Calculated properties

- Nb4Cu3O12 (Im-3), neutral O vacancy (V_O): r2SCAN meta-GGA vacancy-induced Δμ_tot -2 μB
- Mo15Se19 (P63/m), neutral Se vacancy: r2SCAN meta-GGA vacancy-induced Δμ_tot 0.00 μB
- NiLiSi2O6 (P21/c), neutral O vacancy (V_O): r²SCAN+U vacancy-induced Δμ_tot 2 μB
- TiSc4Pb2O12 (P-1), neutral O vacancy (V_O): r2SCAN meta-GGA vacancy-induced Δμ_tot 0.00 μB
- Nb6Zr20CaN27 (C2/m), neutral N vacancy (V_N): r2SCAN meta-GGA vacancy-induced Δμ_tot 0.00 μB
- Cu4YSrBaO8 (Amm2), neutral O vacancy (V_O): r2SCAN meta-GGA vacancy-induced Δμ_tot 0.30 μB
- In2CuPt2Hf3Sb (I-4m2), neutral Cu vacancy (V_Cu): r2SCAN meta-GGA vacancy-induced Δμ_tot 0.00 μB
- FeGa7(BAs4O16)(AsO4)5 (P1), neutral O vacancy: r²SCAN+U vacancy-induced Δμ_tot 0.00 μB
- MgSiN (P-3m1), neutral N vacancy (V_N): r2SCAN meta-GGA vacancy-induced Δμ_tot 0.00 μB
- Sn2HfLa2Pb6Te13 (P-1), neutral Pb vacancy (V_Pb): r²SCAN+rVV10 vacancy-induced Δμ_tot 0.00 μB
- Sr2PbHfSi2O10 (P-1), neutral O vacancy: r2SCAN meta-GGA vacancy-induced Δμ_tot 0.00 μB
- Pd2NiTi (Cmcm), neutral Ni vacancy (V_Ni): r2SCAN meta-GGA vacancy-induced Δμ_tot 0.00 μB
- Sn4RhLa4 (C2/m), neutral Sn vacancy (V_Sn): r2SCAN meta-GGA vacancy-induced Δμ_tot 0.50 μB
- K7Nb8O24 (R3m), neutral O vacancy: r2SCAN meta-GGA vacancy-induced Δμ_tot 0.00 μB
- Ru3ThDy3 (R3m), neutral Dy vacancy (V_Dy): r2SCAN meta-GGA (remark: 4f moments left out) vacancy-induced Δμ_tot 0.00 μB
- double perovskite TaAlSr2O6 (Fm-3m), neutral O vacancy (V_O): r2SCAN meta-GGA vacancy-induced Δμ_tot 0.00 μB